Calculated properties

According to HSE06 on r²SCAN+rVV10 geometries, monoclinic (P21/c) Hf0.5Zr0.5O2 with Ti on 6.25% of the cation sites (clamped to the polar phase's (111) plane at +1% biaxial strain, in its own lowest orientation, one quasi-random Hf15Zr15Ti2O64 cell) (remark: not checked against measurements) has a highest occupied state relative to that of the polar Pca2_1 film (anion alignment) of -0.17 eV and an anion-aligned conduction band edge, with the polar Pca21 film's conduction band edge as zero of 0.09 eV. According to HSE06 on r²SCAN+rVV10 geometries, polar orthorhombic Hf0.5Zr0.5O2 (space group 29) with cation-site Al at 6.25% and compensating O vacancies on 1.56% of the O sublattice (-1% biaxial strain relative to the polar phase's (001) plane, lowest-energy orientation for this phase, one Hf15Zr15Al2O63 SQS cell) (remark: not checked against measurements) has a highest occupied state relative to that of the polar Pca2_1 film (anion alignment) of 0.00 eV and an anion-aligned conduction band edge, with the polar Pca21 film's conduction band edge as zero of 0.00 eV. According to HSE06 on r²SCAN+rVV10 geometries, polar orthorhombic (Pca21) ZrO2 with Ti on 6.25% of the cation sites (+1% biaxial strain relative to the polar phase's (111) plane, lowest-energy orientation for this phase, one Zr30Ti2O64 SQS cell) (remark: not checked against measurements) has a highest occupied state relative to that of the polar Pca2_1 film (anion alignment) of 0.00 eV and an anion-aligned conduction band edge, with the polar Pca21 film's conduction band edge as zero of 0.00 eV. At the HSE06 on r²SCAN+rVV10 geometries level, polar orthorhombic (Pca21) Hf0.5Zr0.5O2 with Ce on 6.25% of the cation sites (-2% biaxial strain relative to the polar phase's (001) plane, lowest-energy orientation for this phase, one Hf15Zr15Ce2O64 SQS cell) (remark: not checked against measurements) shows a highest occupied state relative to that of the polar Pca2_1 film (anion alignment) of -0.04 eV and an anion-aligned conduction band edge, with the polar Pca21 film's conduction band edge as zero of -0.14 eV. According to HSE06 on r²SCAN+rVV10 geometries, Ba-doped antipolar orthorhombic Pbca ZrO2 with 3.12% Ba on the cation sites and 1.56% charge-compensating O vacancies on the O sites (+3% biaxial strain relative to the polar phase's (001) plane, lowest-energy orientation for this phase, one Zr31BaO63 SQS cell) (remark: not checked against measurements) has a highest occupied state relative to that of the polar Pca2_1 film (anion alignment) of -0.15 eV and an anion-aligned conduction band edge, with the polar Pca21 film's conduction band edge as zero of 0.02 eV. At the HSE06 on r²SCAN+rVV10 geometries level, Mg-doped antipolar orthorhombic Pbca HfO2 with 3.12% Mg on the cation sites and 1.56% charge-compensating O vacancies on the O sites (+1% biaxial strain relative to the polar phase's (111) plane, lowest-energy orientation for this phase, one Hf31MgO63 SQS cell) (remark: not checked against measurements) shows a highest occupied state relative to that of the polar Pca2_1 film (anion alignment) of -0.08 eV and an anion-aligned conduction band edge, with the polar Pca21 film's conduction band edge as zero of 0.00 eV. At the HSE06 on r²SCAN+rVV10 geometries level, polar orthorhombic (Pca21) ZrO2 with Al on 6.25% of the cation sites and compensating vacancies on 1.56% of the O sites (clamped to the polar phase's (111) plane at +2% biaxial strain, in its own lowest orientation, one quasi-random Zr30Al2O63 cell) (remark: not checked against measurements; the polar phase is strongly distorted; the best-oriented polar phase is strongly distorted) shows a highest occupied state relative to that of the polar Pca2_1 film (anion alignment) of 0.00 eV and an anion-aligned conduction band edge, with the polar Pca21 film's conduction band edge as zero of 0.00 eV. At the HSE06 on r²SCAN+rVV10 geometries level, antipolar orthorhombic (Pbca) HfO2 doped with 6.25 cat.% Ce (-2% biaxial strain relative to the polar phase's (001) plane, lowest-energy orientation for this phase, one Hf30Ce2O64 SQS cell) (remark: not checked against measurements) shows a highest occupied state relative to that of the polar Pca2_1 film (anion alignment) of -0.17 eV and an anion-aligned conduction band edge, with the polar Pca21 film's conduction band edge as zero of -0.14 eV. At the HSE06 on r²SCAN+rVV10 geometries level, Hf0.5Zr0.5O2:Y (6.25 cat%) in the monoclinic P21/c phase with compensating V_O on 1.56% of sites (+3% biaxial strain relative to the polar phase's (001) plane, lowest-energy orientation for this phase, one Hf15Zr15Y2O63 SQS cell) (remark: not checked against measurements) shows a highest occupied state relative to that of the polar Pca2_1 film (anion alignment) of 0.05 eV and an anion-aligned conduction band edge, with the polar Pca21 film's conduction band edge as zero of 0.43 eV. According to HSE06 on r²SCAN+rVV10 geometries, polar orthorhombic ZrO2 (space group 29) with cation-site Gd at 6.25% and compensating O vacancies on 1.56% of the O sublattice (+1% biaxial strain relative to the polar phase's (001) plane, lowest-energy orientation for this phase, one Zr30Gd2O63 SQS cell) (remark: not checked against measurements; 4f levels left out) has a highest occupied state relative to that of the polar Pca2_1 film (anion alignment) of -0.01 eV and an anion-aligned conduction band edge, with the polar Pca21 film's conduction band edge as zero of 0.01 eV. According to HSE06 on r²SCAN+rVV10 geometries, polar orthorhombic (Pca21) HfO2 with Ba on 3.12% of the cation sites and compensating vacancies on 1.56% of the O sites (clamped to the polar phase's (001) plane at 0% biaxial strain, in its own lowest orientation, one quasi-random Hf31BaO63 cell) (remark: not checked against measurements) has a highest occupied state relative to that of the polar Pca2_1 film (anion alignment) of 0.00 eV and an anion-aligned conduction band edge, with the polar Pca21 film's conduction band edge as zero of 0.00 eV. At the HSE06 on r²SCAN+rVV10 geometries level, Sr-doped antipolar orthorhombic Pbca HfO2 with 3.12% Sr on the cation sites and 1.56% charge-compensating O vacancies on the O sites (-2% biaxial strain relative to the polar phase's (111) plane, lowest-energy orientation for this phase, one Hf31SrO63 SQS cell) (remark: not checked against measurements) shows a highest occupied state relative to that of the polar Pca2_1 film (anion alignment) of -0.09 eV and an anion-aligned conduction band edge, with the polar Pca21 film's conduction band edge as zero of 0.32 eV. According to HSE06 on r²SCAN+rVV10 geometries, t-phase HfO2 (space group P42/nmc) (epitaxially strained to the (011) plane of the polar phase at +2% biaxial strain, in its own lowest-energy orientation) (remark: not checked against measurements; the tetragonal cell is distorted, and is tetragonal only on average) has a highest occupied state relative to that of the polar Pca2_1 film (anion alignment) of -0.03 eV and an anion-aligned conduction band edge, with the polar Pca21 film's conduction band edge as zero of -0.18 eV. At the HSE06 on r²SCAN+rVV10 geometries level, Ca-doped antipolar orthorhombic Pbca HfO2 with 3.12% Ca on the cation sites and 1.56% charge-compensating O vacancies on the O sites (0% biaxial strain relative to the polar phase's (111) plane, lowest-energy orientation for this phase, one Hf31CaO63 SQS cell) (remark: not checked against measurements) shows a highest occupied state relative to that of the polar Pca2_1 film (anion alignment) of -0.09 eV and an anion-aligned conduction band edge, with the polar Pca21 film's conduction band edge as zero of 0.15 eV. At the HSE06 on r²SCAN+rVV10 geometries level, ZrO2 in the tetragonal P42/nmc structure with Sc replacing 6.25% of the cations, charge-balanced by vacancies on 1.56% of the O sites (+2% biaxial strain relative to the polar phase's (111) plane, lowest-energy orientation for this phase, one Zr30Sc2O63 SQS cell) (remark: not checked against measurements; the tetragonal cell is distorted, and is tetragonal only on average) shows a highest occupied state relative to that of the polar Pca2_1 film (anion alignment) of -0.07 eV and an anion-aligned conduction band edge, with the polar Pca21 film's conduction band edge as zero of 0.36 eV. According to HSE06 on r²SCAN+rVV10 geometries, Hf0.5Zr0.5O2, polar orthorhombic phase (Pca21) (+1% biaxial strain relative to the polar phase's (001) plane, lowest-energy orientation for this phase, one Hf16Zr16O64 SQS cell) (remark: not checked against measurements) has a highest occupied state relative to that of the polar Pca2_1 film (anion alignment) of -0.01 eV and an anion-aligned conduction band edge, with the polar Pca21 film's conduction band edge as zero of -0.03 eV. At the HSE06 on r²SCAN+rVV10 geometries level, oxygen-deficient HfO2 in the antipolar Pbca phase, with 1.56% of oxygen sites empty and no charge compensation (clamping: polar-phase (001) plane at -2% biaxial strain, orientation: lowest in energy for this phase, cell: Hf32O63) (remark: not checked against measurements) shows a highest occupied state relative to that of the polar Pca2_1 film (anion alignment) of 0.01 eV and an anion-aligned conduction band edge, with the polar Pca21 film's conduction band edge as zero of -0.09 eV. According to HSE06 on r²SCAN+rVV10 geometries, polar orthorhombic (Pca21) ZrO2 with Sr on 3.12% of the cation sites and compensating vacancies on 1.56% of the O sites (clamped to the polar phase's (111) plane at +2% biaxial strain, in its own lowest orientation, one quasi-random Zr31SrO63 cell) (remark: not checked against measurements) has a highest occupied state relative to that of the polar Pca2_1 film (anion alignment) of 0.00 eV and an anion-aligned conduction band edge, with the polar Pca21 film's conduction band edge as zero of 0.00 eV. At the HSE06 on r²SCAN+rVV10 geometries level, HfO2:Al (6.25 cat%) in the monoclinic P21/c phase with compensating V_O on 1.56% of sites (+2% biaxial strain relative to the polar phase's (001) plane, lowest-energy orientation for this phase, one Hf30Al2O63 SQS cell) (remark: not checked against measurements) shows a highest occupied state relative to that of the polar Pca2_1 film (anion alignment) of 0.10 eV and an anion-aligned conduction band edge, with the polar Pca21 film's conduction band edge as zero of 0.51 eV. According to HSE06 on r²SCAN+rVV10 geometries, polar orthorhombic (Pca21) Hf0.5Zr0.5O2 with Ca on 3.12% of the cation sites and compensating vacancies on 1.56% of the O sites (clamped to the polar phase's (001) plane at +2% biaxial strain, in its own lowest orientation, one quasi-random Zr16Hf15CaO63 cell) (remark: not checked against measurements) has a highest occupied state relative to that of the polar Pca2_1 film (anion alignment) of -0.02 eV and an anion-aligned conduction band edge, with the polar Pca21 film's conduction band edge as zero of 0.06 eV. According to HSE06 on r²SCAN+rVV10 geometries, Gd-doped antipolar orthorhombic Pbca Hf0.5Zr0.5O2 with 6.25% Gd on the cation sites and 1.56% charge-compensating O vacancies on the O sites (-3% biaxial strain relative to the polar phase's (111) plane, lowest-energy orientation for this phase, one Hf15Zr15Gd2O63 SQS cell) (remark: not checked against measurements; 4f levels left out) has a highest occupied state relative to that of the polar Pca2_1 film (anion alignment) of -0.08 eV and an anion-aligned conduction band edge, with the polar Pca21 film's conduction band edge as zero of -0.09 eV. At the HSE06 on r²SCAN+rVV10 geometries level, ZrO2 in the tetragonal P42/nmc structure with Y replacing 6.25% of the cations, charge-balanced by vacancies on 1.56% of the O sites (+1% biaxial strain relative to the polar phase's (111) plane, lowest-energy orientation for this phase, one Zr30Y2O63 SQS cell) (remark: not checked against measurements) shows a highest occupied state relative to that of the polar Pca2_1 film (anion alignment) of -0.14 eV and an anion-aligned conduction band edge, with the polar Pca21 film's conduction band edge as zero of 0.64 eV. According to HSE06 on r²SCAN+rVV10 geometries, polar orthorhombic ZrO2 (space group 29) with cation-site Ca at 3.12% and compensating O vacancies on 1.56% of the O sublattice (+3% biaxial strain relative to the polar phase's (111) plane, lowest-energy orientation for this phase, one Zr31CaO63 SQS cell) (remark: not checked against measurements) has a highest occupied state relative to that of the polar Pca2_1 film (anion alignment) of 0.00 eV and an anion-aligned conduction band edge, with the polar Pca21 film's conduction band edge as zero of 0.00 eV. At the HSE06 on r²SCAN+rVV10 geometries level, polar orthorhombic (Pca21) Hf0.5Zr0.5O2 with Si on 6.25% of the cation sites (0% biaxial strain relative to the polar phase's (111) plane, lowest-energy orientation for this phase, one Hf15Zr15Si2O64 SQS cell) (remark: not checked against measurements) shows a highest occupied state relative to that of the polar Pca2_1 film (anion alignment) of 0.00 eV and an anion-aligned conduction band edge, with the polar Pca21 film's conduction band edge as zero of 0.00 eV.